## ordered Sc0.6In0.4N [I4/mmm, No. 139]
PET-OMat-S+D3(BJ) (machine-learned potential) results
formation energy: -1.18 eV per atom

## PbTiCO [P3m1, No. 156]
optB88-vdW results
formation energy: -0.67 eV per atom